Compound, System, Functional, Remark, Result
alpha-AlF3 (01-12) slab with one surplus AlF3 formula unit on the surface, "added Al atom (originally bonded to 5 F) carrying 3 acac (the surface has 3 F fewer), cell area 1.92 nm²", r2SCAN+rVV10, a state may be metastable; crowded by its periodic images, "atomic charge of Al from Bader analysis 2.61 e; overall QTAIM (Bader) charge of the ligands -2.51 e; outward atomic displacement of Al 0.69 Å; shortest bond length between the Al atom and the surface 1.78 Å; CN of Al to the surface (remaining bonds, excluding ligands) 1"
F-terminated α-Al2O3(0001) (10.2 F/nm²), "top Al atom (originally bonded to 3 F and 3 O) carrying 2 Br (the surface has 2 F fewer), after surface restructuring, in a cell of 1.37 nm²", r2SCAN+rVV10, "the starting site has a lower form; the surface has many rebuilt forms, and lower ones may exist", "atomic charge of Al from Bader analysis 2.55 e; overall QTAIM (Bader) charge of the ligands -1.55 e; outward atomic displacement of Al -0.05 Å; shortest bond length between the Al atom and the surface 1.76 Å; CN of Al to the surface (remaining bonds, excluding ligands) 4"
"Al at N's lattice site in an m-HfO2(010) stack between TiN(001) electrodes, excess O 7.5 nm⁻²", "electrode plane in contact with the oxide, interface 1, first shell of 5 Ti, defect coverage 9.4×10¹³ cm⁻²", LAK, one site in one model; the defect moves or rebonds away from this site; includes another atom's leaving its site, net atomic charge of Al from Bader analysis 2.55 e